DFT results

Calculations on Zr₃NiGe₂Si₂ (#25) with DFT-PBEsol yield a mean density of states in a window of roughly ±0.2 eV centred on E_F of 0.388 states/eV per atom.

With WC, we obtain for ScPdSn (#189) (under uniaxial strain of +1% in the [0001] direction) a mean density of states in a window of roughly ±0.2 eV centred on E_F of 0.351 states/eV per atom.